{"formula": "diamond (C)", "case": "germanium–oxygen complex (Ge_C–O_C), most favourable atomic arrangement for each defect charge", "xc": "DD-r²SCAN", "relaxation volume (charge +1, Fermi level at the valence band top) [Å³]": 12.8, "relaxation volume (charge +1, Fermi level at the conduction band bottom) [Å³]": 13.7, "slope of the formation energy with tensile biaxial strain in the (001) plane (charge +1, Fermi level at the valence band top, minimum over orientations) [meV/%]": -727, "slope of the formation energy with tensile biaxial strain in the (001) plane (charge +1, Fermi level at the valence band top, maximum over orientations) [meV/%]": -561, "slope of the formation energy with tensile strain under uniaxial stress along [110] (charge +1, Fermi level at the valence band top, minimum over orientations) [meV/%]": -465, "slope of the formation energy with tensile strain under uniaxial stress along [110] (charge +1, Fermi level at the valence band top, maximum over orientations) [meV/%]": -254}
{"formula": "(OH)_S in free-standing monolayer 2H-MoS2", "xc": "r²SCAN+rVV10", "remark": "not checked against measurements", "formation energy when neutral (from O2 gas, H2 gas and α-S) [eV]": -0.43}
{"formula": "splitting of CHCHO* into co-products HCO* and CH* on the (321) face of molybdenum", "xc": "rev-vdW-DF2", "remark": "not checked against measurements", "reaction energy (each species adsorbed separately) [eV]": -0.09}
{"formula": "aqueous [Co(C3H4N2)(OH)(H2O)4]⁺ ion", "case": "octahedral, quartet, ligand bound by 1 ring N, protonated at ring N; ligand, in any protonation state: imidazole", "xc": "ωB97M-V/SMD//B3LYP-D4 with no outer waters", "HOMO energy [eV]": -9.255, "LUMO energy (may be a diffuse state) [eV]": 0.551, "continuum solvation energy [kJ/mol]": -321.9, "dipole moment (about the center of mass) [D]": 8.82}